Computed values

When ZnPdO<sub>2</sub> (Pmna) (-1% isotropic strain within the (010) plane) is calculated with HSE06@PBE, the calculated smallest direct gap is 2.841 eV. When CrTaS<sub>2</sub>Se<sub>2</sub> (P3m1) (+0.75% isotropic strain within the (0001) plane) is calculated with LDA, the calculated band gap is 0.00 eV. When Ir<sub>6</sub>TaGeSi (P-6) is calculated with MACE-MPA-0 (machine-learned potential), the shear modulus (Hill average) is 42.52 GPa, the Young's modulus (Hill average) is 121.8 GPa, the elastic constant C11 is 357.4 GPa, the elastic constant C12 is 324.4 GPa, the elastic constant C13 is 225.2 GPa and the elastic constant C33 is 421.6 GPa. We ran rigid-ion Morse (force field) on GeSi<sub>3</sub>O<sub>8</sub> (C2) (-1.2% isotropic strain within the (001) plane) and found that its energy relative to the unstrained cell is 0.594 meV/atom and its mean in-plane stress, positive in tension is -0.572 GPa.